[r2SCAN+rVV10] unsupported (111) nanosheet comprising 5 cationic layers of orthorhombic Pbcn-Hf0.5Zr0.5O2, indexed on a 4.9 × 5.7 × 5.2 Å cell, Hf and Zr in alternate planes, at +1.5% biaxial strain, bare (remark: not checked against measurements; it may have no barrier to the lower form; only metastable): surface stress along the cell's 7.29 Å edge (positive if tensile) = 1.15 N/m, surface stress perpendicular to the cell's 7.29 Å edge (positive if tensile) = 1.11 N/m, magnitude of the shear surface stress along the cell's 7.29 Å edge = 0.54 N/m